DFT results

Calculations on neutral antisite Na on the Li sublattice in NaLiSiH₆ [P312, trigonal] (72 atoms/cell) with r²SCAN yield a mean outward shift of the defect site's first shell of neighbours of 0.170 Å and a largest shift of a host atom of 0.190 Å.
Calculations on the neutral Ru vacancy in ZrRuPdGa [I4̄m2, tetragonal] (32 atoms/cell) with r²SCAN yield a mean outward shift of the defect site's first shell of neighbours of 0.006 Å and a largest shift of a host atom of 0.071 Å.